Within rev-vdW-DF2//r2SCAN+rVV10, the reaction Ru(tmm)(CO)3 → Ru(tmm)(CO)2* + CO* (Ru(tmm)(CO)3 = tricarbonyl(trimethylenemethane)ruthenium) on bare Mo(110) (1.12 nm² cell) (remark: not checked against measurements) is found to have a reaction energy (from the separated reactants to the adsorbed products, with the surface annealed) of -5.24 eV.